DFT results

crystal & case & functional & remark & result \\
\hline
clean (110) surface of molybdenum & H2O adsorbed on a full inhibitor layer of aniline (bound by aniline → C6H6N* + ½ H2; 2.6 per nm²), 1.54 nm² cell & r²SCAN+rVV10 & - & d(O_ads–H_surf), shortest 2.18 Å; Bader net charge of the adsorbate -0.01 e \\
OH-terminated amorphous SiO₂ (4.1 OH nm⁻²) & H2O adsorbed on a full inhibitor layer of butylphosphonic acid (bound by BuPO3H2 + OH* → PC4H10O3* + H2O; 3.4 per nm²), 1.45 nm² cell & r²SCAN+rVV10 & one patch of a glass that a learned potential made; the slab has a lower form & d(O_ads–H_surf), shortest 1.51 Å; d(H_ads–O_surf), shortest 1.85 Å; Bader net charge of the adsorbate 0.04 e \\
OH-terminated amorphous HfO₂ (6.7 OH nm⁻²) & MoO2Cl2 adsorbed on a full inhibitor layer of acetylacetone (enol) (bound by Hacac + OH* → C5H7O2* + H2O; 3.3 per nm²), 1.19 nm² cell & r²SCAN+rVV10 & one patch of a glass that a learned potential made & d(O_ads–H_surf), shortest 2.02 Å; h(Mo) of the precursor above the uppermost heavy atom of the unperturbed layer 0.6 Å; Bader net charge of the adsorbate -0.07 e \\
OH-terminated amorphous Al₂O₃ (7.2 OH nm⁻²) & Mo(CO)6 adsorbed on a full inhibitor layer of pyridine (bound by pyridine → pyridine*; 0.9 per nm²), 1.11 nm² cell & r²SCAN+rVV10 & one patch of a glass that a learned potential made; the slab has a lower form & d(O_ads–H_surf), shortest 1.87 Å; h(Mo) of the precursor above the uppermost heavy atom of the unperturbed layer -0.9 Å; Bader net charge of the adsorbate -0.05 e \\
TiN(111) covered by a complete O layer continuing the N sublattice, with H on one third of the O atoms & trimethoxy(propyl)silane adsorbed, 0.93 nm² cell & r²SCAN+rVV10 & includes a surface proton's move & d(O_ads–H_surf), shortest 1.64 Å; Bader net charge of the adsorbate 0.06 e \\
amorphous Si₃N₄ with 4.3 NH₂ and 4.3 NH per 100 Å² of surface & RuO4 adsorbed on a full inhibitor layer of trichloro(propyl)silane (bound by Si(nPr)Cl3 + H* → SiC3H7Cl2* + HCl; 2.6 per nm²), less one molecule per cell,, 1.16 nm² cell & r²SCAN+rVV10 & one patch of a glass that a learned potential made; the slab has a lower form & d(O_ads–H_surf), shortest 2.07 Å; h(Ru) of the precursor above the uppermost heavy atom of the unperturbed layer -2.1 Å; Bader net charge of the adsorbate -0.26 e \\
OH-terminated amorphous Ta₂O₅ (4.7 OH nm⁻²) & Mo(CO)6 adsorbed, 1.27 nm² cell & r²SCAN+rVV10 & one patch of a glass that a learned potential made; the slab has a lower form & d(O_ads–H_surf), shortest 2.15 Å; Bader net charge of the adsorbate -0.02 e \\
Cu₂O(100) with 5.6 bridging OH/nm² (model of native copper oxide) & tricarbonyl(trimethylenemethane)ruthenium adsorbed, 1.43 nm² cell & r²SCAN+rVV10 & - & d(O_ads–H_surf), shortest 2.21 Å; Bader net charge of the adsorbate -0.01 e \\
OH-terminated amorphous TiO₂ (4.1 OH nm⁻²) & tricarbonyl(1,3-cyclohexadiene)ruthenium adsorbed, 1.46 nm² cell & r²SCAN+rVV10 & one patch of a glass that a learned potential made & d(O_ads–H_surf), shortest 2.06 Å; Bader net charge of the adsorbate 0.01 e \\